* BaMgAl3 (space group I-4m2): DFT-PBEsol C33 88.08 GPa, C44 46.34 GPa, Poisson's ratio (Hill) 0.204, longitudinal sound velocity v_l (polycrystalline) 5.402 km s⁻¹, transverse sound velocity v_t of the polycrystalline aggregate 3.292 km s⁻¹, elastic Debye temperature θ_D 373.1 K